Computed values

When In at the Rh/SiO2 coincidence phase boundary, (111) plane of Rh against the O-terminated (0001) plane of α-quartz SiO2 (lowest-energy site, one solute atom per 0.81 nm², 13:4 surface unit cell match, twist angle 13.9°, SiO2 strain -1.5% and -1.5%) is calculated with DFT-r2SCAN (remark: an idealized interface, with no sites tried inside the SiO2), the shortest In-O distance from the solute is 2.18 Å, the shortest In-Rh distance from the solute is 2.70 Å, the Bader charge on the In solute atom is 1.13 e and the Voronoi atomic volume of segregated In is 15.3 Å^3.